Simulation summary

a mean-field microkinetic model on r²SCAN+rVV10//rev-vdW-DF2 (worse than guessing on published processes) run on thermal ALD of CuAl2 on Al-terminated θ-CuAl2(001) from Cu(P(CH3)3)Cp, then Al(CH3CH(CH2)CH3)3, doses: 10 Pa for 2 s then 100 Pa for 10 s, with 5 s purges (remark: this model missed its lab check; the precursor already loosens a ligand as it lands; the model has no sink for the precursor's carbon, so any that stays limits growth; saturation is unsure, as dense layers rebuild the surface; the cycles deposit an excess of the co-reactant's metal, off the film's composition, with solid Al4C3 favoured; the co-reactant alone keeps depositing its own metal; not yet steady) finished: net Al GPC at 100 °C = 99 atoms/nm², net Cu GPC at 100 °C = 2.3 atoms/nm²
a mean-field microkinetic model on RPBE//rev-vdW-DF2 (worse than guessing on published processes) run on thermal ALD of CuAl on Al/Cu-terminated η2-CuAl(001) (axes b < c < a) from Cu(hfac)(vtms), then AlI3, then H2, doses: 10 Pa for 2 s then 100 Pa for 10 s then 100 Pa for 10 s, with 5 s purges, hfac: hexafluoroacetylacetonate, vtms: vinyltrimethylsilane, SiC5H12 (remark: this model missed its lab check; the precursor already loosens a ligand as it lands; the model has no sink for the precursor's carbon, so any that stays limits growth; saturation is unsure, as dense layers rebuild the surface; no growth of CuAl, with solid Al2O3 favoured; that may be false, as this functional puts deposition too far uphill) finished: net Al GPC at 100 °C = 0.00 atoms/nm², net Cu GPC at 100 °C = 0.00 atoms/nm²
a mean-field microkinetic model on r²SCAN+rVV10//rev-vdW-DF2 (worse than guessing on published processes) run on thermal ALD of Ni2Al3 on Al-terminated Ni2Al3(10-11) from Ni(EtCp)2, then Al(CH3)3, doses: 10 Pa for 2 s then 100 Pa for 10 s, with 5 s purges (remark: this model missed its lab check; the model has no sink for the precursor's carbon, so any that stays limits growth; saturation is unsure, as dense layers rebuild the surface; the cycles deposit an excess of the co-reactant's metal, with solid C favoured; the co-reactant alone keeps depositing its own metal) finished: net Al GPC at 400 °C = 67 atoms/nm², net Ni GPC at 400 °C = 0.00 atoms/nm²
a mean-field microkinetic model on optB88-vdW//rev-vdW-DF2 (worse than guessing on published processes) run on thermal ALD of NiAl on Al-terminated NiAl(100) from NiCl2, then Al(C2H5)3, doses: 10 Pa for 2 s then 100 Pa for 10 s, with 5 s purges (remark: this model missed its lab check; depends on steps whose barriers are unknown; growth may be false or begin too cold, as the functionals may put it too far downhill; growth from the precursor alone may be false; unlimited, CVD-like growth from an endless supply of gas, off the film's composition, with solid C favoured; the amount may depend on the film's assumed reach; the co-reactant alone keeps depositing its own metal) finished: net Al GPC at 300 °C = 3100 atoms/nm², net Ni GPC at 300 °C = 35 atoms/nm², net Al GPC at 400 °C = 5400 atoms/nm², net Ni GPC at 400 °C = 31 atoms/nm²
a mean-field microkinetic model on r²SCAN+rVV10//rev-vdW-DF2 (worse than guessing on published processes) run on two-step thermal ALD cycle (ZrCl₄ / Al(CH₃)₃) depositing ZrAl₃ on Al-terminated D0₂₃-ZrAl₃(110), doses: 10 Pa for 2 s then 100 Pa for 10 s, with 5 s purges (remark: this model missed its lab check; saturation is unsure, as dense layers rebuild the surface; no growth of ZrAl3, with solid C favoured; that may be false, as this functional puts deposition too far uphill; the amount may depend on the film's assumed reach) finished: net Al GPC at 200 °C = 0.018 atoms/nm², net Zr GPC at 200 °C = 0.00 atoms/nm²
a mean-field microkinetic model on optB88-vdW//rev-vdW-DF2 (worse than guessing on published processes) run on thermal ALD of Al3Ta on Al-terminated Al3Ta(110) from Ta(CH3O)5, then Al(CH3CH(CH2)CH3)3, doses: 10 Pa for 2 s then 100 Pa for 10 s, with 5 s purges (remark: this model missed its lab check; the model has no sink for the precursor's carbon, so any that stays limits growth; saturation is unsure, as dense layers rebuild the surface; no growth of Al3Ta, with solid Al2O3 favoured; that may be false, as this functional puts deposition too far uphill; the co-reactant alone keeps depositing its own metal; not yet steady; a gap in growth may be false, as a full layer can jam in the model) finished: net Al GPC at 300 °C = 0.51 atoms/nm²
a mean-field microkinetic model on r²SCAN+rVV10//rev-vdW-DF2 (worse than guessing on published processes) run on thermal ALD of RuAl on Al/Ru-terminated RuAl(110) from Ru(chd)(CO)3, then Al(CH3CH(CH2)CH3)3, doses: 10 Pa for 2 s then 100 Pa for 10 s, with 5 s purges, chd: 1,3-cyclohexadiene (remark: this model missed its lab check; growth from the precursor alone may be false; the model has no sink for the precursor's carbon, so any that stays limits growth; the slab's lower magnetic state isn't used; no growth of RuAl, with solid C favoured; that may be false, as this functional puts deposition too far uphill; not yet steady) finished: net Al GPC at 200 °C = 0.094 atoms/nm², net Ru GPC at 200 °C = 0.033 atoms/nm²